Computed values

| Crystal | Case | Theory | Remark | Result |
|---|---|---|---|---|
| O interstitial near the Al₂O₃/Al₀.₂₅Ga₀.₇₅N(0001) interface | 5.9 Å into the Al0.25Ga0.75N from interface 1, the Ga face, (0001), of Al0.25Ga0.75N against Al2O3, bonded to 1 Al + 3 Ga at charge +2, bonded to 1 Al + 2 Ga at charge -2 | HSE06 hybrid DFT | one site in one model; a metastable level; includes a wider rearrangement of the stack; the defect moves or rebonds away from this site; this method missed its lab check; includes rebonding | position of the vertical 0 → +1 level above the top of the valence band of Al₀.₂₅Ga₀.₇₅N -0.27 eV; reorganization energy in the final charge state, q = 0 → +1 1.85 eV; configuration-coordinate difference ΔQ between the +1 and 0 charge states 10.8 amu^½ Å |
| Ga vacancy near the interface of Si₃N₄ on polar Al₀.₂₅Ga₀.₇₅N | interface 1 (Si₃N₄ against metal-polar (0001) Al₀.₂₅Ga₀.₇₅N), 5.8 Å into Al₀.₂₅Ga₀.₇₅N, bonded to 4 N | HSE06 hybrid DFT | one site in one model; this method missed its lab check | position of the vertical 0 → -1 level above the top of the valence band of Al₀.₂₅Ga₀.₇₅N 2.18 eV; reorganization energy in the final charge state, q = 0 → -1 0.59 eV; position of the vertical -1 → 0 level above the top of the valence band of Al₀.₂₅Ga₀.₇₅N 1.04 eV; reorganization energy in the final charge state, q = -1 → 0 0.55 eV; configuration-coordinate difference ΔQ between the 0 and -1 charge states 1.9 amu^½ Å |
| substitutional Al on the Si site near the interface of SiO₂ on the polar faces of Al₀.₂₅Ga₀.₇₅N | within amorphous SiO₂, 2.4 Å from interface 1 (Al₀.₂₅Ga₀.₇₅N (0001), metal face, against SiO₂), 4 O neighbours at the site | HSE06 hybrid DFT | one site in one model; this method missed its lab check | position of the vertical 0 → -1 level above the top of the valence band of Al₀.₂₅Ga₀.₇₅N 1.72 eV; reorganization energy in the final charge state, q = 0 → -1 1.45 eV; configuration-coordinate difference ΔQ between the 0 and -1 charge states 3.6 amu^½ Å |